r²SCAN+rVV10 gives the (01-15) facet of ordered CdTe0.5Se0.5 (R3m) (remark: may be polar) a γ_surf of 0.51 J m-2.